Calculated properties

Formula; System; Theory; Remark; E_B(Ga 2p3/2) (adsorbate-free surface E_vac = 0, calibrated to one experimental line) [eV]
bare β-Ga2O3(010); "surface Ga atom (bonded to 3 O, and to F of the adsorbate; 0.1 Å below the adsorbate-free surface's top heavy atom; one of 3 alike) beside reacted NF3 (split into NO (with O from the slab, with no bond to the surface) and 3 × F (on Ga)), coverage 0.73 per nm²"; r2SCAN ΔSCF on r2SCAN+rVV10 geometries; "its lab check passed, but had no case like this; the surface is metastable, as it has a lower form; its calibration, in a metal, may not carry over; other products may be lower"; 1123.50